{"formula": "Ga7AlN6P2", "sg": "Cm, No. 8", "case": "S-for-P substitution (next to 1 Al and 3 Ga), on 1 of 4 sublattice sites", "xc": "r²SCAN+SOC", "remark": "doubtful: it includes the strain energy of another functional's geometry", "substitution energy E_sub [eV]": 0.0}
{"formula": "CsHgInCl6", "sg": "P312, No. 149", "xc": "r²SCAN", "formation enthalpy [eV atom⁻¹]": -1.4}